formula & space group & case & theory & remark & result \\
\hline
Nb3Rh & Fm-3m & - & DFT-r2SCAN & - & DOS within ~0.2 eV of EF 0.602 states/eV per atom; Fermi-surface average of vF 3.907 10⁵ m/s \\
PdNb2S6 & C2/m & - & r2SCAN-L & doubtful: it includes the strain energy of another functional's geometry & heat of formation -0.96 eV atom⁻¹ \\
NbTi4N4 & I4/m, no. 87 & (100) surface, 10.0 Å film & DFT-PBEsol & - & DOS within ~0.2 eV of EF 0.584 states/eV per atom \\
Rh5Zn4Si & P4/mmm & (110) surface, 8.3 Å film & DFT-HSE06 & - & E_vac − EF 4.71 eV \\
Cu3Ag4 & C2/m, no. 12 & (110) surface, 10.9 Å film & DFT-HSE06 & - & E_vac − EF 4.15 eV \\
Al5Cu2Ni2Co & P4mm, no. 99 & (110) surface, 6.1 Å film & DFT-r2SCAN & - & E_vac − EF 4.77 eV \\
PbF3 & Fm-3m & (001) surface, 4.5 Å film & DFT (LDA) & - & electron affinity (EA) 5.60 eV \\
Mo16Nb2C9 & Cm, no. 8 & far pair & DFT-r2SCAN & - & lattice constant a 10.95 angstrom; b-axis lattice constant 9.056 angstrom; c lattice constant 7.058 angstrom; minimum Nb–Nb separation 4.771 angstrom \\
SnNi3 & P6_3/mmc, no. 194 & lithium-for-nickel substitution (LiNi), 1 in 18 & DFT-PBEsol & - & substitution energy -0.13 eV \\
Cu9NiPt2 & Cmmm, no. 65 & neutral nickel-on-copper antisite (NiCu) (site 2 of 4), 24-atom cell & DFT-HSE06 & - & DOS within ~0.4 eV of EF 0.343 states/eV per atom \\
YLaAsSb & R3m, no. 160 & neutral arsenic-on-antimony antisite (AsSb), 28-atom cell, from the pure elements & MACE-MPA-0 (machine-learned potential) & - & defect formation energy -0.60 eV \\
InPd3Hf2 & P-3m1, no. 164 & (10-10) surface, 12.0 Å film & DFT-PBEsol & - & surface formation energy 1.70 J/m^2 \\